{"formula": "CaBe2P2", "sg": "P-3m1", "xc": "r2SCAN meta-GGA", "formation energy from the elements [eV atom⁻¹]": -0.9}
{"formula": "strontium vanadium nitride SrVN2", "sg": "P4/nmm", "xc": "r2SCAN+rVV10", "G-modulus [GPa]": 50, "modulus of elasticity [GPa]": 133}
{"formula": "Ba3B12Bi2", "sg": "I4/mmm", "xc": "a learned potential, on a structure that the potential relaxed and DFT didn't", "mean atomic volume of the structure optimised with a machine-learned potential and not with DFT [Å3/atom]": 15.19, "MLFF formation energy E_form of the MLFF-optimised structure without DFT re-optimisation [eV atom⁻¹]": -0.404, "energy relative to competing phases from a machine-learning potential, on a geometry optimized with the potential but not with DFT [meV per atom]": 138}
{"formula": "Ag4Nb5MoO15F5", "sg": "P1", "xc": "r2SCAN+rVV10", "decomposition energy ΔE_d (compound minus competing phases) [meV per atom]": 43}